Calculated properties

compound  space group  case  functional  remark  E_vac − E_F [eV]  experiment
Rh(111) surface alloy with 25 at.% Pt in the outermost layer  -  -  PBEsol  the added element's arrangement is assumed  5.40  -
Mo3Al  Pm-3n  (210) surface, outer planes as cut: Mo/AlMo4/Mo/Al at depths of 0.0/0.6/1.1/1.7 Å  optB88-vdW//rev-vdW-DF2  not checked against measurements  4.61  -
RhSi  Pnma  (201) surface, outer planes as cut: Rh/Rh/Si/Si at depths of 0.0/0.2/0.3/1.2 Å, axes: 5.6 × 3.1 × 6.4 Å  rev-vdW-DF2  not checked against measurements  4.64  -
Ir  Fm-3m, cubic  (5 -1 1) face, miscut from (100), without reconstruction  RPBE on rescaled PBEsol geometries  not checked against measurements  5.20  -
N(0.25 ML)/Cu(111)  -  -  r2SCAN+rVV10  the added element's arrangement is assumed  5.97  -
TaSi2  P6422, hexagonal  (10-11) surface plane, outer planes as cut: Si/Si/Si/Si at depths of 0.0/0.6/0.7/1.3 Å  rev-vdW-DF2  not checked against measurements  5.15  TaSi2 (P6222): work function 4.71 eV (298 K)
HfSi  Pnma, orthorhombic  (110) surface plane, outer planes as cut: Hf/Si/Si/Hf at depths of 0.0/0.4/0.7/1.2 Å, axes: 6.9 × 3.8 × 5.2 Å  r2SCAN+rVV10//rev-vdW-DF2  not checked against measurements  3.83  -
ScSi  Cmcm, orthorhombic  (021) surface plane, outer planes as cut: Si/Si/Sc/Sc at depths of 0.0/0.5/1.6/1.8 Å, axes: 4.0 × 9.9 × 3.7 Å  RPBE//rev-vdW-DF2  not checked against measurements  4.83  -
VAl3  I4/mmm, tetragonal  (103) surface plane, outer planes as cut: Al/V/Al/Al at depths of 0.0/0.6/1.1/1.7 Å, axes: 3.8 × 3.8 × 8.3 Å  RPBE//rev-vdW-DF2  not checked against measurements  4.23  -
WSi2  I4/mmm  (102) surface, outer planes as cut: Si/W/Si/Si at depths of 0.0/0.4/0.8/1.2 Å, axes: 3.2 × 3.2 × 7.9 Å  RPBE//rev-vdW-DF2  not checked against measurements  4.57  WSi2 (I4/mmm): work function 4.62 eV
CoSi2  Fm-3m, cubic  (111) surface plane, outer planes as cut: Si/Co/Si/Si at depths of 0.0/0.8/1.5/3.1 Å  optB88-vdW//rev-vdW-DF2  not checked against measurements  5.23  CoSi2 (Fm-3m): work function 4.4 eV
1 ML pseudomorphic Ru/Mo(110)  -  -  r2SCAN+rVV10  the added element's arrangement is assumed  4.50  -
Al3Sc  -  (112) surface plane, L12 structure, unreconstructed, vicinal to (111), lowest-energy edge termination in PBEsol at midway chemical potentials, whose least coordinated atom is Sc with 7 neighbours, with 0.33 more Sc atoms per period than the crystal and its terraces would have  RPBE on rescaled PBEsol geometries  not checked against measurements  3.73  -
CuAl2  I4/mcm, tetragonal  (110) surface plane, outer planes as cut: Cu2/Al/Al2/Al at depths of 0.0/0.8/2.1/3.5 Å, axes: 6.0 × 6.0 × 4.9 Å  rev-vdW-DF2  not checked against measurements  4.70  -
TiN  Fm-3m, cubic  (210) surface plane, relaxed 1×1 slab, Ti–N-terminated on both sides, thickness 16.1 Å, interlayer spacing 0.95 Å at the cleavage plane  r2SCAN  r2SCAN probably overstates the clean faces' magnetism  2.82  TiN (Fm-3m): work function 3.74 eV
VSi2  P6222, hexagonal  (10-10) surface plane, outer planes as cut: Si/Si2/V/Si2 at depths of 0.0/0.6/1.3/1.9 Å  RPBE//rev-vdW-DF2  not checked against measurements  4.46  VSi2 (P6222): work function 3.2 eV (298 K)